Within DFT-PBEsol, orthorhombic IrRbCsClBr5 in Imm2, no. 44 is found to have a mean atomic volume of 30.8 Å3/atom.
Within HSEsol+SOC, a sheet of Hf2Pt3S7Se3 in Cm (1 layer) is found to have an ionization potential of 6.00 eV.
Within rVV10, monoclinic TiSTe in P2/m, no. 10 is found to have a lowest zone-centre optic mode frequency (negative when imaginary) of 75.61 cm-1.
A neutral H interstitial in ThIrSi3 in I4mm (25-atom cell, from the pure elements) was studied in r2SCAN+SOC, where its E_f equals 0.99 eV.
Within AM05, the (10-10) surface of Mg2Ga in R32 (9.2 Å film) is found to have a DOS near EF (about ±0.2 eV) of 0.384 states/eV per atom.
Within DFT-PBEsol, a (001)-oriented film of AlY3Se2 (approximately 13 Å thick, indexed in the ordered unit cell, with Sc on the outermost Y sites) is found to have a vacuum work function of 3.33 eV.
Within hybrid DFT (HSE06), tetragonal Zn2Rh2Y (101) in P4/mbm, no. 127 (11.2 Å thick layer) is found to have a vacuum work function of 3.28 eV.
Within r2SCAN+SOC, tetragonal AlZn4La5 (110) in P4/mmm, no. 123 (10.4 Å thick layer) is found to have a DOS near EF (about ±0.2 eV) of 0.901 states/eV per atom.
Within DFT (r2SCAN), tetragonal In2KClBr2 in I4/mmm, no. 139 is found to have a median energy of optical excitations of 5.012 eV.
rhombohedral Al2Zn2Pd3 (0001) in R-3m, no. 166 (13.6 Å thick layer) was studied in r2SCAN-L, where its DOS near EF (about ±0.2 eV) equals 0.348 states/eV per atom.
orthorhombic AuMgSr (001) in Pnma, no. 62 (17.8 Å thick layer) was studied in DFT-PBEsol, where its specific surface energy equals 0.73 J m⁻².
A Ga substitutional on Hg (Ga_{Hg}) (site 2 of 3) in triclinic Sn2Hg3Ag4Se9 in P1, no. 1 (substitution level 1/6) was studied in DFT (LDA), where its calculated energy gap between occupied and unoccupied states equals 0.000 eV.
A neutral As monovacancy (V_{As}) (site 2 of 4) in monoclinic Ga3PAs2 in Pm, no. 6 (24 atoms per supercell, pure elements as reference) was studied in hybrid DFT (HSE06) (remark: doubtful: it includes the strain energy of another functional's geometry), where its E_f equals 3.46 eV.
A free-standing 2D crystal of rhombohedral Ca2SCl2 in R-3m, no. 166 (3-layer-thick film) was studied in HSE06+D3, where its ionization potential equals 7.81 eV.
hexagonal PbHf3 in P63/mmc, no. 194 was studied in DFT (r2SCAN), where its calculated electronic band gap equals 0.00 eV.
Ga substituting for Zn (site 2 of 2) in PtCu3Zn4 in Pmma (1 in 16) was studied in DFT-PBEsol, where its energy of substitution equals -0.09 eV.
Within DFT (r2SCAN), the (100) surface of CaMnRhP2 in I-4m2 (5.9 Å film) (remark: doubtful) is found to have a vacuum work function of 3.88 eV.
Within hybrid DFT (HSE06), cubic InRhZrMg in F-43m, no. 216 is found to have a calculated electronic band gap of 0.73 eV.
Within DFT (r2SCAN), tetragonal AlIn2Zr3 in P4/mmm, no. 123 is found to have an enthalpy of formation of -0.46 eV/atom.
tetragonal Rh2TaHf3 in P4/mmm, no. 123 was studied in optB88-vdW, where its DOS near EF (about ±0.2 eV) equals 0.663 states/eV per atom.
tetragonal FeMnMg6O8 in P4/mmm, no. 123 was studied in hybrid DFT (HSE06), where its largest on-site spin moment equals 4.530 μ_B.
Within r2SCAN+rVV10, a neutral Au monovacancy (V_{Au}) in monoclinic Zn5Au2Ir in C2/m, no. 12 (supercell of 32 atoms) is found to have a DOS near EF (about ±0.4 eV) of 0.276 states/eV per atom.
A neutral Ag vacancy (next to 6 Ag and 6 Al) in Ag4Al3 in Immm (35-atom cell) was studied in DFT-PBEsol, where its DOS near EF (about ±0.4 eV) equals 0.294 states/eV per atom.
Within optB86b-vdW, tetragonal CaBaSb (101) in P4/nmm, no. 129 (12.9 Å thick layer) (remark: doubtful: it includes the strain energy of another functional's geometry) is found to have a specific surface energy of 0.63 J m⁻².